BeAlB (F-43m): theory against experiment

Lattice constant a: calculated: DFT-r2SCAN 4.95 Å; DFT-PBEsol 4.942 Å | expt.: 4.93 Å (MgAgAs type)